First-principles data

* Pd2Si (P-62m), O trapped at a vacancy of Pd, the lowest of the inequivalent Pd sites, O next to 2 Si: RPBE on rescaled r²SCAN geometries (remark: not checked against measurements; the whole cell distorts, so it may depend much on the cell's size) ZPE-uncorrected E_bind(O_i–vacancy) with attraction taken as positive 1.08 eV, trapping energy of interstitial oxygen at the vacancy (positive if trapping is favourable, including r2SCAN zero-point energy) 1.07 eV
* Pd (Fm-3m), O trapped at a vacancy, O next to 3 Pd: r2SCAN meta-GGA (remark: not checked against measurements; run without spin, though r2SCAN would give the crystal moments) ZPE-uncorrected E_bind(O_i–vacancy) with attraction taken as positive 0.76 eV, vacancy trapping energy of interstitial oxygen with zero-point correction (positive when trapping is favorable) 0.78 eV
* Al3 Nb1 (I4/mmm), V_Nb–O complex, O adjacent to 4 Al: r2SCAN meta-GGA (remark: not checked against measurements) ZPE-uncorrected E_bind(O_i–vacancy) with attraction taken as positive 1.97 eV, vacancy trapping energy of interstitial oxygen with zero-point correction (positive when trapping is favorable) 1.97 eV
* Al1 N2 Ti1 (I41/amd), V_Al–O complex, oxygen adjacent to 2 Al, 3 Ti and 1 N, with the host's nitrogen pushed off its lattice positions: RPBE on rescaled r²SCAN geometries (remark: not checked against measurements; a site further from the vacancy may bind it more; the lone vacancy reconstructs, with one Ti atom moved from its own site to a site of Al) ZPE-uncorrected E_bind(O_i–vacancy) with attraction taken as positive -0.23 eV, trapping energy of interstitial oxygen at the vacancy (positive if trapping is favourable, including r2SCAN zero-point energy) -0.23 eV
* Ni3 Si1 (Pm-3m), V_Ni–O complex, O coordinated by 1 Si and 2 Ni: PBEsol on rescaled r²SCAN geometries (remark: not checked against measurements) ZPE-uncorrected E_bind(O_i–vacancy) with attraction taken as positive 1.52 eV, trapping energy of interstitial oxygen at the vacancy (positive if trapping is favourable, including r2SCAN zero-point energy) 1.56 eV
* Os (P63/mmc), O–vacancy complex, O adjacent to 3 Os: RPBE on rescaled r²SCAN geometries (remark: not checked against measurements) ZPE-uncorrected E_bind(O_i–vacancy) with attraction taken as positive 3.45 eV, trapping energy of interstitial oxygen at the vacancy (positive if trapping is favourable, including r2SCAN zero-point energy) 3.48 eV
* Nb (Im-3m), O trapped at a vacancy, O next to 5 Nb: RPBE on rescaled r²SCAN geometries (remark: not checked against measurements) ZPE-uncorrected E_bind(O_i–vacancy) with attraction taken as positive 0.81 eV, trapping energy of interstitial oxygen at the vacancy (positive if trapping is favourable, including r2SCAN zero-point energy) 0.81 eV
* IrSi (Pnma), O trapped at a vacancy of Si, O next to 2 Si and 1 Ir: PBEsol on rescaled r²SCAN geometries (remark: not checked against measurements) ZPE-uncorrected E_bind(O_i–vacancy) with attraction taken as positive 1.20 eV, trapping energy of interstitial oxygen at the vacancy (positive if trapping is favourable, including r2SCAN zero-point energy) 1.24 eV
* Ti2AlC (P63/mmc), O trapped at a vacancy of C, O next to 6 Ti: RPBE on rescaled r²SCAN geometries (remark: not checked against measurements) ZPE-uncorrected E_bind(O_i–vacancy) with attraction taken as positive 2.71 eV, trapping energy of interstitial oxygen at the vacancy (positive if trapping is favourable, including r2SCAN zero-point energy) 2.70 eV
* ScAl (Pm-3m), O trapped at a vacancy of Al, O next to 1 Al and 4 Sc: RPBE on rescaled r²SCAN geometries (remark: not checked against measurements) ZPE-uncorrected E_bind(O_i–vacancy) with attraction taken as positive 0.63 eV, trapping energy of interstitial oxygen at the vacancy (positive if trapping is favourable, including r2SCAN zero-point energy) 0.62 eV
* Mo (Im-3m), O trapped at a vacancy, O next to 5 Mo: r²SCAN+rVV10 on rescaled r²SCAN geometries (remark: not checked against measurements) ZPE-uncorrected E_bind(O_i–vacancy) with attraction taken as positive 2.80 eV, trapping energy of interstitial oxygen at the vacancy (positive if trapping is favourable, including r2SCAN zero-point energy) 2.79 eV
* Si1 Ti1 (Pnma), V_Ti–O complex, O coordinated by 1 Si and 2 Ti: PBEsol on rescaled r²SCAN geometries (remark: not checked against measurements) ZPE-uncorrected E_bind(O_i–vacancy) with attraction taken as positive 1.00 eV, trapping energy of interstitial oxygen at the vacancy (positive if trapping is favourable, including r2SCAN zero-point energy) 1.01 eV